Ruddlesden–Popper Ba<sub>3</sub>O<sub>7</sub>Sn<sub>2</sub>, vanadium incorporated on the tin sublattice, 1/4 substitution by LDA+U → total spin magnetic moment of the cell 0.998 μ_B, maximum atom-resolved spin moment 0.977 μ_B
BaCF in C2/m, boron incorporated on the carbon sublattice, 1/8 substitution by r2SCAN → total spin magnetic moment of the cell 1 μ_B, maximum atom-resolved spin moment 0.186 μ_B